DFT results

compound; case; functional; remark; result
bare TiN(100); "surface Ti atom (bonded to 5 N, and to O of the adsorbate; 0.2 Å above the adsorbate-free surface's top heavy atom) beside the adsorbed product of the step Ti(OiPr)4 → Ti(OiPr)3* + OiPr*, coverage 0.86 per nm²"; r2SCAN ΔSCF on r2SCAN+rVV10 geometries; "its lab check passed, but had no case like this; not fully relaxed in its magnetic state; the product may have lower forms"; "XPS chemical shift of Ti 2p3/2 from the substrate component 0.21 eV; initial-state Ti 2p3/2 chemical shift referenced to the substrate signal 0.72 eV; final-state contribution to the Ti 2p3/2 core-level shift relative to the substrate peak -0.51 eV"
hydroxylated anatase TiO2(001) slab with 4.7 terminally bound OH per nm² of surface; "surface Ti atom (bonded to 5 O, and to O of the adsorbate; 1.6 Å below the adsorbate-free surface's top heavy atom) beside the adsorbed product of the step O-Ti(C5Me5)(OMe)2* + H2O → O-Ti(C5Me5)(OH)(OMe)* + MeOH (earlier: Ti(C5Me5)(OMe)3 binds at O-H and loses OMe as MeOH), adsorbed at an areal density of 0.78/nm²"; PBEsol ΔSCF on r2SCAN+rVV10 geometries; "its lab check passed, but had no case like this; the real surface's full reconstruction is left out; the product may have lower forms; less sure, as electrons probably drifted into a level that the hole pulls down; less sure for a transition metal in a compound"; XPS chemical shift of Ti 2p3/2 from the substrate component 0.05 eV